Computed values

DFT-r2SCAN predicts that a Ga atom (neighbours O at 1.84, 1.86, 1.89 and 1.97 Å; nearest metal Zn at 3.02 Å; 2.04 Å from the defect) at an O vacancy (charge +2; the missing O was bonded to 2 Ga and 1 Zn; nearest metals Ga at 1.9 Å, Ga at 2.0 Å, Zn at 2.2 Å, Zn at 3.1 Å and Ga at 3.2 Å) in a-Ga-Zn-O (cation ratio Ga:Zn = 1:1) (remark: not checked against measurements; a learned potential made the glass; without the cell's charged background, about 0.2 eV higher per unit of positive charge; with the core hole its sign may differ) has an initial-state Ga 1s binding-energy shift (relative to its element's mean in the defect-free film) of 0.83 eV and an initial-state Ga 1s binding-energy shift (relative to the same atom without the defect) of 0.92 eV.